DFT results

Calculations on Sr5Te4Se (space group C2/m) with HSE06 hybrid DFT yield a computed band gap of 2.4 eV.
With HSE06 hybrid DFT, we obtain for rubidium hexafluoroantimonate (space group R-3) a computed band gap of 8.1 eV.
Calculations on Ge4SeS3 (space group Pm) with r2SCAN+rVV10 yield a volume of 22 Å³ per atom.
Calculations on RbIn4I5 (space group I4/m) with HSE06 hybrid DFT yield a volume of 45 Å³ per atom.
With DFT-LDA, we obtain for vanadium ditelluride (space group P-6m2) (remark: doubtful: it includes the strain energy of another functional's geometry) an energy of formation of -0.2 eV per atom.
Calculations on Y2InSbO7 (space group Ama2) with r2SCAN meta-GGA yield an energy of formation of -2.8 eV per atom.
Calculations on BaCoSiO6 (space group P312) with GGA-PBEsol (remark: not the ground state) yield an energy of formation of -1.9 eV per atom.
Calculations on YRu2GeP (space group I4mm) with r2SCAN meta-GGA yield a resistivity from phonons at 300 K (in the basal plane) of 20.81 μΩ cm, a resistivity from phonons at 300 K (along c) of 9.112 μΩ cm, an electron-phonon coupling constant λ of 0.269 and an electrons' mean free path at 300 K of 10.44 nm.
With AM05, we obtain for the silver niobium oxide AgNb3O8 (space group C2/c) a computed band gap of 1.8 eV.
Calculations on InAl3N2P2 (space group P3m1) with MACE-MPA-0 (machine-learned potential) yield a bulk modulus of 99 GPa.
With BLYP, we obtain for InGa3Al2P6 (space group P3m1) a computed smallest direct gap of 0.781 eV.
With PET-OMAD-S (machine-learned potential), we obtain for the tin platinum germanide SnPtGe (space group F-43m) a volume of 20 Å³ per atom.
Calculations on the potassium rubidium palladium hydride KRb3Pd2H4 (space group Amm2) (-1.6% strain applied along the [010] axis) with MACE-MPA-0 (machine-learned potential) yield an energy relative to the unstrained cell of 0.611 meV/atom and a uniaxial stress, positive in tension of -0.544 GPa.
With r2SCAN meta-GGA, we obtain for the zinc rhodium fluoride ZnRhF6 (space group R-3) (biaxially strained by +2.4% in the (0001) plane, cell otherwise fixed) (remark: without LO-TO splitting) a top optical phonon of 609 cm⁻¹.
With TM, we obtain for Al2NP (space group Cm) (-2% strain applied along the [100] axis) an energy relative to the unstrained cell of 3.929 meV/atom and a uniaxial stress, positive in tension of -4.257 GPa.
Calculations on the beryllium silver tin telluride BeAg2SnTe4 (space group I-42m) with DFT-LDA (remark: doubtful: it includes the strain energy of another functional's geometry) yield an energy of formation of -0.1 eV per atom.